## CaAu₃B [P4mm]
hybrid DFT (HSE06) results
lowest optical phonon at the zone centre (negative if imaginary): 37.92 cm⁻¹

## V₂Mn₃Al [Cmmm], uniaxial [100] strain of +0.8%
DFT (r2SCAN) results
remark: doubtful
lowest optical phonon at the zone centre (negative if imaginary): 127.1 cm⁻¹

## LiBa₂O₆I [Fm3̄m]
DFT (r2SCAN) results
lowest optical phonon at the zone centre (negative if imaginary): 118.7 cm⁻¹

## Al5P3As2 [C2]
GFN1-xTB (tight binding) results
lowest optical phonon at the zone centre (negative if imaginary): 103.1 cm⁻¹